Computed values

Within DFT (LDA), a neutral O interstitial in SiO2 (space group Cmc21) (24-atom cell, O-rich) (remark: doubtful: it includes the strain energy of another functional's geometry) is found to have an E_f of 1.47 eV.
Within DFT-r2SCAN, a neutral vacancy on the N sublattice (next to 1 Ga and 3 In) in ScIn3GaN5 (space group No. 160) (30-site supercell, all Δμ = 0 relative to the elemental phases) is found to have an E_f of 2.07 eV.
Within BLYP, a neutral Ag-on-Pd antisite defect in Pd3Ag2S (space group No. 213) (24-site supercell, all Δμ = 0 relative to the elemental phases) (remark: doubtful: it includes the strain energy of another functional's geometry) is found to have an E_f of 1.01 eV.
A neutral vacancy on the Zr sublattice in Zr2PtGa3 (space group No. 194) (36-site supercell, all Δμ = 0 relative to the elemental phases) was studied in N12 (remark: doubtful: it includes the strain energy of another functional's geometry), where its E_f equals 2.79 eV.
A neutral Fe vacancy in Sr2FeO3 (space group Immm) (30-atom cell, from the pure elements) was studied in DFT-PBEsol (remark: doubtful: the cell isn't fully relaxed), where its E_f equals 0.05 eV.
A neutral vacancy on the Cu sublattice in ScPd4CuGa2 (space group No. 123) (32-site supercell, all Δμ = 0 relative to the elemental phases) was studied in PET-OMAD-S (machine-learned potential) (remark: doubtful: it relaxed to a cell whose proportions differ from the given one's by over 8%), where its E_f equals 0.67 eV.
Within DFT-PBEsol, a neutral Fe-on-Au antisite in Sc2FeAu (space group P4/mmm) (32-atom cell, from the pure elements) is found to have an E_f of 2.07 eV.
Within MACE-MPA-0 (machine-learned potential), a neutral vacancy on the Mg sublattice in Mg3RuRh2Sn3 (space group No. 189) (27-site supercell, all Δμ = 0 relative to the elemental phases) is found to have an E_f of 1.73 eV.